Task: estimate the DFT-HSE06 result for GaB4N3P2 (R3m).
Answer: computed energy gap 1.28 eV